First-principles data

When the etch step (*Si)2(*SiH)SiF + HF(g) → (*Si)2SiF2 + *SiH2 (HF breaking the Si-Si dimer bond) on dimer-reconstructed Si(100)-(2×1) surface with each dimer atom capped by one H (A = 1.18 nm² per surface cell) is calculated with r2SCAN+rVV10 (remark: not checked against measurements), the adsorption energy before reaction (negative if bound) is -0.39 eV and the reaction energy (from the separated reactants to the product) is -1.59 eV.
When the reaction SiH2(g) + H* → SiH3* (insertion in a surface bond) at a surface Si atom on H-saturated 4H-SiC(11-20) (lateral cell area of 1.07 nm²) is calculated with rev-vdW-DF2//r2SCAN+rVV10 (remark: not checked against measurements; a structure isn't fully relaxed), the adsorption energy before reaction (negative if bound) is -0.95 eV and the reaction energy (from the separated reactants to the product) is -2.42 eV.
We ran RPBE//r2SCAN+rVV10 on the reaction (O)2Hf(NEtMe)2* + H2O → (O)2Hf(NEtMe)(OH)* + HNEtMe (co-reactant's ligand exchange; following O-H* + Hf(NEtMe)4 → O-Hf(NEtMe)3* + HNEtMe and then O-H* + O-Hf(NEtMe)3* → (O)2Hf(NEtMe)2* + HNEtMe; the grafted Hf is bonded to two O of the surface) on amorphous SiO₂ with 4.1 OH/nm² (lateral cell area of 1.45 nm²) (remark: not checked against measurements; one patch of a glass that a learned potential made; the reference surface relaxed to a lower form) and found that its adsorption energy before reaction (negative if bound) is -0.18 eV, its reaction energy (from the separated reactants to the separated products) is -0.84 eV, its reaction energy (from the separated reactants to the separated products, at the best site found) is -0.79 eV, its reaction energy (from the separated reactants to the adsorbed products, before desorption) is -0.60 eV and its desorption energy of the gaseous product is -0.25 eV.
When the ligand transfer Cl* + BBr3 → Br* + BClBr2, which hands Br to a top Hf atom (originally bonded to 4 O and 3 Cl) on chlorinated m-HfO₂(-111), Cl areal density 9.2 × 10¹⁴ cm⁻² (A = 1.31 nm² per surface cell) is calculated with rev-vdW-DF2//r2SCAN+rVV10 (remark: not checked against measurements; includes the strain of a crowded layer), the adsorption energy before reaction (negative if bound) is -0.33 eV.
When the ligand transfer O* + SiF4 → O-SiF3* + F*, which hands F to a top Al atom (originally bonded to 3 O) on clean α-Al₂O₃(0001) (A = 1.37 nm² per surface cell) is calculated with RPBE//r2SCAN+rVV10 (remark: not checked against measurements), the adsorption energy before reaction (negative if bound) is -1.20 eV and the reaction energy (from the separated reactants to the product) is -2.08 eV.
We ran rev-vdW-DF2//r2SCAN+rVV10 on the etch step (*Ge)(*GeH)(*Si)SiH + H2O(g) → (*GeH)(*Si)SiH(OH) + *GeH (H2O breaking the Si-Ge back bond) on Si0.5Ge0.5(100)-(2×1), with one H on each dimer atom (at the Si that starts bonded to H at 1.49, Si at 2.36, Ge at 2.40 and Ge at 2.45 Å, whose 2.40 Å bond breaks, 1.22 nm² cell) (remark: not checked against measurements; one random arrangement of the alloy) and found that its adsorption energy before reaction (negative if bound) is -0.23 eV, its reaction energy (from the separated reactants to the product) is 0.14 eV and its reaction energy (from the separated reactants to the product, at the best site found) is 0.10 eV.
We ran RPBE//r2SCAN+rVV10 on the ligand transfer F* + NbCl5 → Cl* + NbFCl4, which hands Cl to a top Zn atom (originally bonded to 4 F and 1 O) on fluorinated ZnO(10-10) in the wurtzite structure, 11.9×10¹⁴ F/cm² (A = 1.34 nm² per surface cell) (remark: not checked against measurements; a ligand has nearly transferred in the adsorbed state; the surface is metastable, as it has a lower form) and found that its adsorption energy before reaction (negative if bound) is 0.10 eV.
When the reaction O-HfCl3* + H2O → O-HfCl2(OH)* + HCl (co-reactant's ligand exchange; following O-H* + HfCl4 → O-HfCl3* + HCl; the grafted Hf is bonded to two O and one OH of the surface) on hydroxylated monoclinic ZrO₂(001) with 7.5 bridging OH/nm² (lateral cell area of 1.07 nm²) is calculated with RPBE//r2SCAN+rVV10 (remark: not checked against measurements), the adsorption energy before reaction (negative if bound) is -0.49 eV.
When the reaction O-H* + SiMe3(NMe2) → O-SiMe3* + HNMe2 (first ligand exchange) on GaN(0001), with OH on three in four of the top Ga atoms and H2O on the rest (1.05 nm² cell) is calculated with r2SCAN+rVV10 (remark: not checked against measurements; the polar slab has an unscreened field), the adsorption energy before reaction (negative if bound) is -0.66 eV, the reaction energy (from the separated reactants to the separated products) is -0.62 eV, the reaction energy (from the separated reactants to the adsorbed products, before desorption) is -0.96 eV and the desorption energy of the gaseous product is 0.34 eV.
We ran ωB97M-V//r2SCAN+rVV10 with a CCSD(T) cluster correction on the reaction O-H* + BCl3 → O-BCl2* + HCl (first ligand exchange) on Ge(100)-(2×1), with one OH and one H on each dimer, and every OH on the same side of the row (1.28 nm² cell) (remark: not checked against measurements) and found that its adsorption energy before reaction (negative if bound) is -1.49 eV, its reaction energy (from the separated reactants to the separated products) is -0.88 eV, its reaction energy (from the separated reactants to the adsorbed products, before desorption) is -1.16 eV and its desorption energy of the gaseous product is 0.27 eV.
We ran rev-vdW-DF2//r2SCAN+rVV10 on the etch step *Ni + *OH + HBr(g) → *Ni-Br + H2O(g) (HBr turning OH into H2O; once the site has reacted with 1 HBr) on clean NiO(100) surface (A = 1.38 nm² per surface cell) (remark: not checked against measurements; no Hubbard U) and found that its adsorption energy before reaction (negative if bound) is -0.56 eV, its reaction energy (from the separated reactants to the separated products) is -0.76 eV and its reaction energy (from the separated reactants to the adsorbed products, before desorption) is -0.39 eV.
When the etch step (*N)2(*NH)SiF + NH3(g) → (*N)2SiF(NH2)···*NH2 (NH3 adding across the Si-N back bond (to *NH)) on NH₂/NH-terminated β-Si₃N₄(0001) (6.0 NH₂/nm², 6.0 NH/nm²) (1.50 nm² slab model) is calculated with r2SCAN+rVV10 (remark: not checked against measurements), the adsorption energy before reaction (negative if bound) is -0.34 eV and the reaction energy (from the separated reactants to the product) is 1.29 eV.
We ran rev-vdW-DF2//r2SCAN+rVV10 on the reaction O-GaCl2* + H2O → O-GaCl(OH)* + HCl (co-reactant's ligand exchange; following O-H* + GaCl3 → O-GaCl2* + HCl; the grafted Ga is bonded to one O and one OH of the surface) on amorphous InGaZnO4 with 6.9 OH per nm² (1.16 nm² cell) (remark: not checked against measurements; one patch of a glass that a learned potential made) and found that its adsorption energy before reaction (negative if bound) is -0.81 eV, its reaction energy (from the separated reactants to the separated products) is 0.68 eV, its reaction energy (from the separated reactants to the separated products, at the best site found) is 0.50 eV, its reaction energy (from the separated reactants to the adsorbed products, before desorption) is 0.25 eV and its desorption energy of the gaseous product is 0.44 eV.
We ran rev-vdW-DF2//r2SCAN+rVV10 on the etch step NF3(g) → F (on 1 Pt) + NF2 (on 1 Pt) (NF3 breaking its N-F bond) on Pt(111) at zero adsorbate coverage (A = 1.07 nm² per surface cell) (remark: not checked against measurements; its electronic state is in doubt) and found that its adsorption energy before reaction (negative if bound) is -0.13 eV and its reaction energy (from the separated reactants to the product) is -1.27 eV.